First-principles data

Al3PAs2 (space group I-4m2) (-1.5% uniaxial strain along [100]) was studied in DFT-PBE, where its energy relative to the unstrained structure equals 1.811 meV per atom and its uniaxial stress σ (positive in tension) equals -1.724 GPa.

Within AM05, wurtzite AlN (-2.4% (0001) biaxial strain) is found to have an energy relative to the unstrained structure of 17.99 meV per atom and a mean biaxial stress (tension positive) of -11.89 GPa.

Within PET-OMat-S+D3(BJ) (machine-learned potential), α-Ga₄GeO₈ ([010], [001] shear strain component = +2.25%) is found to have an energy relative to the unstrained structure of 1.485 meV per atom and a shear stress of 1.889 GPa.

LaZn₂Pt₃ (space group Cmmm) ([010] axis strained uniaxially by -0.8%) was studied in PET-OMat-S (machine-learned potential), where its energy relative to the unstrained structure equals 0.366 meV per atom and its uniaxial stress σ (positive in tension) equals -0.773 GPa.

Within DFT-r2SCAN, HfZrSi2O8 (space group C222) (+1% uniaxial strain along [100]) is found to have an energy relative to the unstrained structure of 0.690 meV per atom and a uniaxial stress σ (positive in tension) of 1.953 GPa.

ordered AlP₀.₅As₀.₅ (space group P3m1) (+2% (0001) biaxial strain) was studied in DFT-PBE, where its energy relative to the unstrained structure equals 8.941 meV per atom and its mean biaxial stress (tension positive) equals 3.178 GPa.

Within SevenNet-l3i5 (machine-learned potential), Ti₃NbC₄ (space group P4̄3m) ([110] axis strained uniaxially by +1%) is found to have an energy relative to the unstrained structure of 0.550 meV per atom and a uniaxial stress σ (positive in tension) of 1.299 GPa.

Pb₄SnS₂Te₃ (space group C2/m) (+1% (001) biaxial strain) was studied in DFT-PBEsol, where its energy relative to the unstrained structure equals 1.760 meV per atom and its mean biaxial stress (tension positive) equals 0.953 GPa.